Simulation summary

1. Ru [P6₃/mmc], interstitial-substitutional C-S pair (S on the Ru site), 96-site supercell, 1.77 Å apart, sharing no host neighbours, C beside 4 Ru: r2SCAN meta-GGA displacement of S off the lattice site 0.62 Å